DFT results

## zincite (ZnO), lithium diffusing interstitially, path: the lowest for long-range travel along one line, charge +1
DFT-HSE06 results
remark: a rival form or path lies close; not checked against measurements
activation volume for migration (positive when the barrier increases with pressure): 0.9 Å3
strain derivative of the migration barrier for biaxial strain in the (001) plane (tensile positive): -54 meV/%
slope of the hopping barrier versus tensile strain for uniaxial loading along [100]: -15 meV/%

## diamond cubic Si in Fd-3m, zirconium diffusing interstitially, path: the lowest for long-range travel, charge +1
DFT-HSE06 results
remark: a change of spin could lower the barrier; the same calculation in r2SCAN missed its lab check
activation volume for migration (positive when the barrier increases with pressure): 8.4 Å3
strain derivative of the migration barrier for biaxial strain in the (001) plane (tensile positive), minimum over orientations: -68 meV/%
biaxial strain sensitivity of the activation energy for migration, (001) plane, tension positive, signed maximum over orientations: -63 meV/%
min. dE_m/dε over orientations (uniaxial stress ∥ [110], tensile ε > 0): -99 meV/%
max. dE_m/dε over orientations (uniaxial stress ∥ [110], tensile ε > 0): 36 meV/%

## hcp Co, cobalt-vacancy-assisted migration of cobalt-site titanium, path: the lowest for long-range travel
DFT-PBEsol results
remark: a rival form or path lies close; the same calculation in RPBE missed its lab check
activation volume for migration (positive when the barrier increases with pressure): 1.8 Å3
strain derivative of the migration barrier for biaxial strain in the (001) plane (tensile positive): -19 meV/%
min. dE_m/dε over orientations (uniaxial stress ∥ [100], tensile ε > 0): -48 meV/%
max. dE_m/dε over orientations (uniaxial stress ∥ [100], tensile ε > 0): 57 meV/%

## C in Fd-3m, O migration by the interstitial mechanism, path: the lowest for long-range travel, charge 0
DFT-HSE06 results
remark: the same calculation in r2SCAN missed its lab check
activation volume for migration (positive when the barrier increases with pressure): -0.1 Å3
strain derivative of the migration barrier for biaxial strain in the (001) plane (tensile positive), minimum over orientations: -195 meV/%
biaxial strain sensitivity of the activation energy for migration, (001) plane, tension positive, signed maximum over orientations: 399 meV/%
min. dE_m/dε over orientations (uniaxial stress ∥ [110], tensile ε > 0): -97 meV/%
max. dE_m/dε over orientations (uniaxial stress ∥ [110], tensile ε > 0): 223 meV/%

## baddeleyite-type HfO₂, cobalt diffusing interstitially, path: the lowest for long-range travel within one plane, charge 0
DFT-r2SCAN results
remark: a rival form or path lies close; not checked against measurements
activation volume for migration (positive when the barrier increases with pressure): 8.6 Å3

## α-Al₂O₃, oxygen-vacancy-assisted migration of oxygen-site carbon, path: the lowest for long-range travel, charge -2
DFT-r2SCAN results
remark: a rival form or path lies close; not checked against measurements
activation volume for migration (positive when the barrier increases with pressure): 3.6 Å3
strain derivative of the migration barrier for biaxial strain in the (001) plane (tensile positive): -78 meV/%
min. dE_m/dε over orientations (uniaxial stress ∥ [100], tensile ε > 0): -66 meV/%
max. dE_m/dε over orientations (uniaxial stress ∥ [100], tensile ε > 0): 10 meV/%

## cubic GaAs, aluminum diffusing interstitially, path: the lowest for long-range travel, charge +3
DFT-PBEsol results
remark: the same calculation in r2SCAN missed its lab check
activation volume for migration (positive when the barrier increases with pressure): 1.6 Å3
strain derivative of the migration barrier for biaxial strain in the (001) plane (tensile positive): -8 meV/%
min. dE_m/dε over orientations (uniaxial stress ∥ [110], tensile ε > 0): -8 meV/%
max. dE_m/dε over orientations (uniaxial stress ∥ [110], tensile ε > 0): 1 meV/%

## rock-salt TiN, titanium-vacancy-assisted migration of titanium-site indium, path: the lowest for long-range travel
DFT-PBEsol results
remark: a rival form or path lies close; not checked against measurements
activation volume for migration (positive when the barrier increases with pressure): 6.5 Å3
strain derivative of the migration barrier for biaxial strain in the (001) plane (tensile positive), minimum over orientations: -300 meV/%
biaxial strain sensitivity of the activation energy for migration, (001) plane, tension positive, signed maximum over orientations: -141 meV/%
min. dE_m/dε over orientations (uniaxial stress ∥ [100], tensile ε > 0): -125 meV/%
max. dE_m/dε over orientations (uniaxial stress ∥ [100], tensile ε > 0): 7 meV/%

## 4H-SiC, silicon-vacancy-assisted migration of silicon-site germanium, path: the lowest for long-range travel, charge 0
DFT-r2SCAN results
remark: a rival form or path lies close; the pair may not be bound; not checked against measurements
activation volume for migration (positive when the barrier increases with pressure): 10.5 Å3

## ordered Hf₀.₅Zr₀.₅O₂ in Pc, argon diffusing interstitially, an ordered alloy, path: the lowest for long-range travel along one line, charge 0
DFT-HSE06 results
remark: depends on the cell's size; a rival form or path lies close; not checked against measurements
activation volume for migration (positive when the barrier increases with pressure): 0.6 Å3
strain derivative of the migration barrier for biaxial strain in the (001) plane (tensile positive): 91 meV/%
slope of the hopping barrier versus tensile strain for uniaxial loading along [100]: 65 meV/%

## Ge-I, tantalum diffusing interstitially, path: the lowest for long-range travel, charge +1
DFT-HSE06 results
remark: the same calculation in r2SCAN missed its lab check
activation volume for migration (positive when the barrier increases with pressure): 16.6 Å3
strain derivative of the migration barrier for biaxial strain in the (001) plane (tensile positive), minimum over orientations: -118 meV/%
biaxial strain sensitivity of the activation energy for migration, (001) plane, tension positive, signed maximum over orientations: -87 meV/%
min. dE_m/dε over orientations (uniaxial stress ∥ [110], tensile ε > 0): -104 meV/%
max. dE_m/dε over orientations (uniaxial stress ∥ [110], tensile ε > 0): -11 meV/%

## wurtzite AlN in P6₃mc, antimony diffusing interstitially, path: the lowest for long-range travel within one plane, charge -1
DFT-PBEsol results
remark: depends on the cell's size; a rival form or path lies close; not checked against measurements
activation volume for migration (positive when the barrier increases with pressure): 2.6 Å3
strain derivative of the migration barrier for biaxial strain in the (001) plane (tensile positive): 222 meV/%
min. dE_m/dε over orientations (uniaxial stress ∥ [100], tensile ε > 0): 73 meV/%
max. dE_m/dε over orientations (uniaxial stress ∥ [100], tensile ε > 0): 88 meV/%